{"compound": "gaseous 2-C4F6", "system": "name: hexafluoro-2-butyne", "method": "binary-encounter-Bethe (BEB) theory on Hartree-Fock orbitals with an ωB97M-V threshold", "peak total electron-impact ionisation cross-section [Å²]": 10.9}
{"compound": "wet-etch step in which HF in water breaks the Si-O bond of SiF3-OGe(OH)3 (cluster model of the oxide formed on SiGe)", "system": "3 further explicit waters, etchant at 1 mol/L, associative path", "method": "r²SCAN-D4/SMD//B3LYP-D4", "remark": "this method missed its lab check", "effective activation Gibbs energy at 25 °C (maximum rise above the lowest preceding minimum, reactants included) [kJ mol⁻¹]": 28.0, "log₁₀(k_TST/s⁻¹) per bond (25 °C, [etchant] = 1 M)": 7.9}
{"compound": "reaction SOF(g) + e⁻ → SF(g) + O⁻(g)", "method": "r²SCAN-D4//ωB97X-D3(BJ)", "remark": "not checked against measurements", "thermodynamic energy threshold E_thr at 0 K [eV]": 4.12}
{"compound": "non-crystalline HfO2 with 6.7 surface OH groups per square nanometer", "system": "HfCl4 adsorbed on a full inhibitor layer of benzenethiol (bound by PhSH + OH* → C6H5S* + H2O; 4.2 per nm²), less one molecule per cell,, 1.19 nm² cell, gas at 10 Pa", "method": "transition-state theory on ωB97M-V//r²SCAN+rVV10", "remark": "not checked against measurements; one patch of a glass that a learned potential made; with estimated vibrations", "log10(equilibrium coverage) of the molecularly adsorbed species at 250 °C, as a fraction of sites and with reactions neglected": -0.3}
{"compound": "cubic carbon", "space_group": "Fd-3m", "system": "substitutional Y, charge -1", "method": "DFT-r2SCAN", "nearest-neighbor Y–C distance (4 C atoms) [Å]": 1.98, "harmonic yttrium–carbon stretch constant for the 4 closest carbon atoms [eV/Å²]": 27.9}
{"compound": "monoclinic ScAl7N8", "space_group": "Cm", "system": "Fe-for-Sc substitution, an ordered alloy", "method": "r²SCAN with HSE06 band edges", "remark": "this method missed its lab check", "minimum stable charge state [e]": -1}
{"compound": "amorphous Al2O3", "system": "one Ne atom, at one cell's lowest site, centred 2.34 Å from the nearest atom of the undisturbed glass, closest contact Ne to Al 2.38 Å, at rest", "method": "r²SCAN+rVV10", "remark": "a learned potential made the glass", "highest harmonic normal-mode frequency of the gas species with the glass network fixed [1/cm]": 270, "2nd highest guest harmonic frequency in the frozen-host approximation [1/cm]": 170, "3rd highest harmonic frequency from the guest-only partial Hessian [1/cm]": 130}
{"compound": "[MoO2(C2HO4)2(H2O)2] dissolved in water", "system": "distorted octahedral, singlet, ligand bound by 2 carboxyl O, protonated at carboxyl O ×2; ligand, in any protonation state: oxalate", "method": "B3LYP-D4/C-PCM with no outer waters", "harmonic frequency of the highest-energy normal mode [1/cm]": 3824}
{"compound": "HF attack with Si–N bond breaking at the SiF2-NH site of a SiF2NH(SiH2NH)2 ring cluster representing silicon nitride in aqueous medium", "system": "3 further explicit waters, etchant at 1 mol/L, associative path", "method": "LC-ωPBE-D3(BJ)/SMD//B3LYP-D4", "remark": "this method missed its lab check; ωB97M-V's Si-N barriers are far below those from measured etch rates", "effective activation Gibbs energy at 25 °C (maximum rise above the lowest preceding minimum, reactants included) [kJ mol⁻¹]": 52.8, "log₁₀(k_TST/s⁻¹) per bond (25 °C, [etchant] = 1 M)": 3.5}
{"compound": "low-temperature covellite (copper monosulfide)", "system": "r2SCAN structure, axes a < b < c", "method": "LAK", "ballistic conductance per unit area across the (111) plane [×10¹⁵ S/m²]": 0.411}
{"compound": "Ru(EtCp)2 adsorbed on a free monolayer of MoS2", "system": "coverage 0.72 per nm², intact", "method": "r²SCAN+rVV10", "remark": "not checked against measurements", "electronic adsorption energy ΔE_ads, exothermic negative [eV]": -0.71}
{"compound": "free pair of neutral neon and copper atoms", "system": "lowest electronic state found, spin-unrestricted", "method": "scalar-relativistic r²SCAN", "spin-squared expectation value ⟨S²⟩ at 0.45 Å": 0.76, "spin-squared expectation value ⟨S²⟩ at 0.5 Å": 0.76, "spin-squared expectation value ⟨S²⟩ at 0.6 Å": 0.75, "spin-squared expectation value ⟨S²⟩ at 0.7 Å": 0.75, "spin-squared expectation value ⟨S²⟩ at 0.8 Å": 0.75, "spin-squared expectation value ⟨S²⟩ at 0.9 Å": 0.75}
{"compound": "4H-polytype SiC(11-20) covered by H", "system": "neutral N atom on C's site, 1.07 nm² cell", "method": "HSE06-D3(BJ)//r²SCAN+rVV10", "remark": "r2SCAN+rVV10 missed its lab check; includes a rearrangement of the surface; its electronic state is in doubt; may include the trapping of the dopant's carrier", "segregation energy from the fifth atomic layer to the second atomic layer (negative if favourable) [eV]": 0.13}
{"compound": "H atom transfer from adsorbed SiH2Br2 to the Si-terminated (112) surface of tetragonal MoSi2, leaving SiHBr2*", "method": "r²SCAN+rVV10//rev-vdW-DF2", "remark": "not checked against measurements", "energy change of the surface reaction, each species adsorbed on its own [eV]": -1.34}
{"compound": "Si0.5Ge0.5(100)-(2×1), with one H on each dimer atom, after replacing 6.5 H per nm² by I", "system": "1.23 nm² cell", "method": "RPBE//r²SCAN+rVV10", "remark": "one random arrangement of the alloy; r2SCAN+rVV10 missed its lab check on level shifts", "shift of the vacuum level from the unmodified surface, relative to the potential deep in the slab [eV]": 0.61}
{"compound": "pseudomorphic Al film on Ta(110)", "method": "r²SCAN+rVV10", "remark": "this method missed its lab check on wetting", "formation energy per atom of monolayer 1 relative to the unstrained bulk metal (negative = wetting) [eV]": -0.84, "layer 2 addition energy per atom, relative to the equilibrium bulk metal [eV]": -0.09, "layer 3 addition energy per atom, relative to the equilibrium bulk metal [eV]": 0.07, "first-monolayer wetting energy per unit area relative to the bulk metal (negative = wetting) [J/m2]": -1.76, "Eb(1 ML) = (E_slab + N E_atom − EML/slab)/N [eV]": 4.58, "energy of the substrate-capped first monolayer relative to the uncapped overlayer, per film atom [eV]": 0.72}
{"compound": "Cu2O(100) with 5.6 bridging OH per nm² (a model of copper's native oxide)", "system": "reaction [C5H7O2]* + MoCl5 → Cl* + [C5H7O2]MoCl4* at a full inhibitor layer of acetylacetone (enol) (bound by Hacac + OH* → C5H7O2* + H2O; 2.8 per nm²), less one molecule per cell,, 1.43 nm² cell", "method": "r²SCAN+rVV10", "remark": "its electronic state is in doubt", "qB(reacting Cu, TS) from Bader charge analysis [e]": 0.59, "qB(reacting O, TS) from Bader charge analysis [e]": -1.16, "qB(reacting Mo, TS) from Bader charge analysis [e]": 1.85, "qB(reacting Cl, TS) from Bader charge analysis [e]": -0.59}
{"compound": "H_i defect in amorphous In-Ga-Zn oxide, cation ratio In:Ga:Zn = 1:3:6", "system": "charge -1, with H bonded to Ga at 1.56 Å, Zn at 2.08 Å, and 2.40 Å from the nearest O", "method": "DFT-r2SCAN", "remark": "a learned potential made the glass; this method's wavenumbers just missed their lab check", "harmonic ν_max of H [1/cm]": 1918, "Bader charge on H [e]": -0.41}
{"compound": "diamond cubic Si", "space_group": "Fd-3m", "system": "Se on Si's site next to interstitial H, charge 0, C3v symmetry, local vibrational mode: the 2nd highest of 2, a bend or wag of H across its bond to Si, 2-fold degenerate", "method": "DFT-r2SCAN", "remark": "a nearby empty level may soften the modes too much", "harmonic vibrational frequency [1/cm]": 801, "harmonic frequency calculated in the 64-atom host supercell with one k-point [1/cm]": 826, "harmonic LVM frequency ω after D-for-H substitution at the defect [1/cm]": 573}
{"compound": "the gas-phase reaction InMe(NMe2)2 → In(NMe2)2 + Me", "method": "CCSD(T)//PBE0-D3(BJ)", "remark": "not checked against measurements; the program warned about an electronic state", "bond dissociation enthalpy at 298 K [kJ mol⁻¹]": 261.9}
{"compound": "an O vacancy holding two H in amorphous In-Zn oxide (In:Zn = 1:2)", "system": "mean over sites", "method": "DD-PBE0", "remark": "a learned potential made the glass; not checked against measurements; a larger cell would probably lower r2SCAN's barrier at some sites", "lowest energy barrier for two metal-bonded hydrogen atoms to combine into H2 in a single hop (charge state 0) [eV]": 1.28, "lowest single-step barrier from two metal-bound H atoms to one metal-bound H and a hydroxyl in charge state 0 [eV]": 1.15}
{"compound": "zincite (zinc(II) oxide)", "system": "Al–vacancy complex (Al_Zn–V_Zn), charge -1", "method": "DFT-r2SCAN", "remark": "such values missed their lab check, which had only other elements", "initial-state contribution to the Zn 2p XPS binding-energy shift from the pristine crystal, averaged over 2 atoms 4.3 Å from the defect centre [eV]": -0.67, "Zn 2p XPS binding energy shift from the pristine host (initial-state approximation, one atom 4.8 Å away from the defect center) [eV]": -0.69}
{"compound": "gas-phase oxidative-addition pathway from W(CO)5 + N2H4 to W(NH2)2(CO)5", "method": "r²SCAN-D4//ωB97X-D3(BJ)", "remark": "the same calculation in ωB97M-V missed its lab check on transition metals' reaction enthalpies; a species has a lower, rearranged form", "298 K reaction enthalpy [kJ mol⁻¹]": -112.5}
{"compound": "aqueous cleavage of the Ge-S bond of Ge(OH)3-SGeH3 (a cluster model of sulfur-passivated germanium) by HCl", "system": "3 further explicit waters, etchant at 1 mol/L, its parts already together, associative path", "method": "PBE0-D3(BJ)/SMD//B3LYP-D4", "remark": "this method missed its lab check", "G_rel of the reactant complex (RC) at 25 °C, with the infinitely separated reactants set to zero [kJ mol⁻¹]": 6.8, "Gibbs free energy difference ΔG at 25 °C of transition state 1 (Ge-Cl formation accompanied by H transfer) with respect to the sum of the isolated reactants [kJ mol⁻¹]": 71.5, "free energy ΔG of the reaction intermediate referenced to infinitely separated reactants (adduct, 25 °C) [kJ mol⁻¹]": 71.7, "G(product complex) − G(separated reactants) at 25 °C [kJ mol⁻¹]": 31.7}